With r2SCAN+rVV10, we obtain for C9H14Br2N4 (space group P2_1/m) an elastic stiffness C11 of 13.9 GPa, an elastic stiffness C12 of 10.6 GPa, an elastic stiffness C13 of 11.0 GPa, an elastic stiffness C22 of 24.6 GPa, an elastic stiffness C23 of 10.9 GPa and an elastic stiffness C33 of 22.2 GPa.
With DFT (r2SCAN), we obtain for monoclinic Rb2KScF6 an elastic stiffness C11 of 53.0 GPa, an elastic stiffness C12 of 35.5 GPa, an elastic stiffness C13 of 29.2 GPa, an elastic stiffness C22 of 51.5 GPa, an elastic stiffness C23 of 23.0 GPa and an elastic stiffness C33 of 67.0 GPa.
Calculations on La8Sb4Te3 (space group C2/m) with r2SCAN+rVV10 yield a calculated band gap including spin-orbit coupling of 0.00 eV.
With DFT (r2SCAN), we obtain for Au2Al2Bi (space group I4/mmm) an average atomic basin volume of gold from Bader analysis of 29.6 Å³, an average atomic basin volume of aluminum from Bader analysis of 7.6 Å³ and an average atomic basin volume of bismuth from Bader analysis of 26.0 Å³.
Calculations on Hf3Pt5 (space group P4/mmm) with DFT (r2SCAN) yield a DOS at the Fermi level of 0.38 per eV per atom.
With DFT (r2SCAN), we obtain for Cu10Zn (space group C2/m) an average atomic basin volume of copper from Bader analysis of 11.6 Å³ and an average atomic basin volume of zinc from Bader analysis of 11.5 Å³.
With DFT (r2SCAN), we obtain for CaPd4In6 (space group I-42m) a mean Bader charge on calcium atoms of 1.42 e, a mean Bader charge on palladium atoms of -0.86 e and a mean Bader charge on indium atoms of 0.34 e.
Calculations on Y5Cu4Au (space group P4/mmm) with DFT (r2SCAN) yield a real part of the dielectric function at 633 nm of -3.5 and an ε_2 at 633 nm of 5.4.
With r2SCAN+U+rVV10, we obtain for Cs3Fe2Cl9 (space group P-3m1) a number of 5p electrons per cesium atom in filled states of 6.0, a normalized first moment of the occupied Cs 5p projected density of states about the VBM of -5.64 eV, a number of 3d electrons per iron atom in filled states of 5.8, a normalized first moment of the occupied Fe 3d projected density of states about the VBM of -5.66 eV, a number of 3p electrons per chlorine atom in filled states of 5.6 and a normalized first moment of the occupied Cl 3p projected density of states about the VBM of -1.32 eV.
Calculations on RbU(BO3)2 (space group R-3) with hybrid DFT (HSE06) yield a calculated band-gap energy of 4.03 eV.
Calculations on La6MgTe8 (space group Fm-3m) with r2SCAN+rVV10 yield an unscreened free-carrier plasma energy ħω_p of 3.48 eV, a position of the lowest plasmon resonance of 12.27 eV, an α_s (opaque sample) of 69 %, a fraction of daylight transmitted by a 10-nm-thick film of 79 % and a mean ε2 over 800–2500 nm (interband only, no Drude term) of 2.0.
With DFT (r2SCAN), we obtain for V2FeAl (space group I4/mmm) a net magnetization of 0.67 μ_B/atom.
Calculations on CuP2S6 (space group C2/c) with DFT (r2SCAN) yield an average atomic basin volume of copper from Bader analysis of 13.3 Å³, an average atomic basin volume of phosphorus from Bader analysis of 10.6 Å³ and an average atomic basin volume of sulfur from Bader analysis of 26.2 Å³.
Calculations on BaCaAg3 (space group Cmcm) with DFT (r2SCAN) yield an abs. cross section per particle volume (small sphere in water, 400–700 nm) of 41 μm²/μm³ and an abs. cross section per particle volume (small sphere in water, 700–1350 nm) of 6.4 μm²/μm³.
Calculations on Pd9Ge2Bi (space group P4/mmm) with DFT (r2SCAN) yield an unscreened free-carrier plasma energy ħω_p of 2.93 eV, a smallest eigenvalue of the unscreened plasma frequency tensor of 2.47 eV, a position of the lowest plasmon resonance of 14.17 eV, a Q_LSP (−ε′/ε″) at 633 nm of 0.19, an α_s (opaque sample) of 37 % and a fraction of daylight transmitted by a 10-nm-thick film of 12 %.
Calculations on InSn2Bi (space group R3m) with r2SCAN+rVV10 yield an abs. cross section per particle volume (small sphere in water, 400–700 nm) of 8.8 μm²/μm³ and an abs. cross section per particle volume (small sphere in water, 700–1350 nm) of 2.4 μm²/μm³.
With r2SCAN + SOC, we obtain for Co2Pd6Cu (space group P-6m2) a MAE density of 1.94 MJ/m³ and a magnetic anisotropy energy (MAE) of 0.77 meV per magnetic atom.
Calculations on Cs2MnRhS4 (space group C2/c) with r2SCAN+rVV10 shifted to the HSE06 gap yield a calculated offset of the absorption onset above the band gap of 0.08 eV, an optical absorption edge at 10 μm⁻¹ (direct transitions only) of 1.26 eV, a coefficient of direct absorption for 589 nm light of 12 per μm and a limiting efficiency of a 0.5-micrometre-thick solar cell based on the direct absorption spectrum of 26.3 %.
Calculations on Hf2PtCu3 (space group P4mm) with DFT (r2SCAN) yield a Θ_CW of 61 K.
Calculations on MgGa2SnAs4 (space group I-42m) with r2SCAN+rVV10 shifted to the HSE06 gap yield a static refractive index n(0) of 3.24, a high-frequency dielectric constant ε_∞ of 10.5, a n at 589 nm of 3.84, an optical anisotropy Δn in the long-wavelength limit of 0.017, a birefringence (λ = 589 nm) of 0.058 and an optical absorption edge at 1 μm⁻¹ (direct transitions only) of 1.24 eV.
Calculations on LaCdAsO (space group P4/nmm) with DFT (r2SCAN) yield a magnitude of e²qQ/h at the O site of 0.056 MHz and a highest NQR transition frequency for O of 0.017 MHz.
Calculations on LaNi2Ge (space group P63/mmc) with DFT (r2SCAN) yield a width of the hyperbolic region of 0.00 eV and a mean ε2 over 800–2500 nm (interband only, no Drude term) of 24.
Calculations on BaLaCuTeSe2 (space group Cmcm) with r2SCAN+rVV10 shifted to the HSE06 gap yield a refractive index along the a axis at 589 nm of 2.88, a refractive index along the b axis at 589 nm of 2.76 and a n_c(589 nm) of 2.87.
With r2SCAN+rVV10, we obtain for Rb2ThI5Cl (space group I4mm) an average atomic basin volume of rubidium from Bader analysis of 34.0 Å³, an average atomic basin volume of thorium from Bader analysis of 21.9 Å³, an average atomic basin volume of iodine from Bader analysis of 53.7 Å³ and an average atomic basin volume of chlorine from Bader analysis of 39.3 Å³.